Calculations on Y4IrSn3 (Pmm2) with DFT (r2SCAN) yield a bandwidth of hyperbolic dispersion of 0.00 eV and a mean imaginary part of the interband dielectric function from 800 to 2500 nm of 32. Calculations on Ag6Pd6Ba (No. 71) with DFT (r2SCAN) yield a bandwidth of hyperbolic dispersion of 0.00 eV and a mean imaginary part of the interband dielectric function from 800 to 2500 nm of 36. With DFT (r2SCAN), we obtain for Sc3Ni2Rh (P4/mmm) a bandwidth of hyperbolic dispersion of 0.00 eV and a mean imaginary part of the interband dielectric function from 800 to 2500 nm of 28. Calculations on Ru7V3 (No. 71) with DFT (r2SCAN) yield a bandwidth of hyperbolic dispersion of 0.00 eV and a mean imaginary part of the interband dielectric function from 800 to 2500 nm of 77.